Calculations on orthorhombic BiCaN (Pbcm) with r2SCAN+rVV10 yield a modulus of rigidity (G) of 23 GPa and a Young's modulus of 58 GPa.